HSE06 predicts that a slab model of the (110) surface of platinum digermanide (PtGe$_2$) (about 11 Å thick, with Ni for the outermost Pt) has a calculated E$_g$ of 0.0 eV.